DFT results

Q³ α-cristobalite SiO2(101) surface (4.9 SiOH nm⁻²), band of the antisymmetric Si-O stretch of O bonded to C and Si (mixed with the skeletal bend at Si bonded to C and three O; one mode per cell) at the reacting site after the step O-H* + SiPh(OMe)3 → O-SiPh(OMe)2* + MeOH, cell area 1.6 nm² by DFT-PBEsol (remark: not checked against measurements; the product may have lower forms; rough, from few k-points) => in-plane IR intensity per cell (x + y) 190 km/mol